First-principles data

PBEsol run on K2SiBr6 [I4/m] finished: static dielectric constant ε0 = 8
PBEsol run on aluminium niobate (AlNbO4) [P21212], (100)-plane biaxial strain: +0.5% finished: static dielectric constant ε0 = 49 [lab value: unstrained AlNbO4 (C2/m): static permittivity = 12 (ceramic, microwave frequency)]
PBEsol run on Ca4TiSiO8 [Cmmm] finished: static dielectric constant ε0 = 27
PBEsol run on BaS3Si [C2/m] finished: static dielectric constant ε0 = 14
PBEsol run on InO3Sc [P63/mmc] finished: static dielectric constant ε0 = 16
PBEsol run on yttrium disulfide (YS2) [C2/m] finished: static dielectric constant ε0 = 12
PBEsol run on CsNaTa2O6 [Amm2] finished: static dielectric constant ε0 = 256
PBEsol run on Na4O5U [I4/m], uniaxial strain ε = +0.75% along [001] finished: static dielectric constant ε0 = 12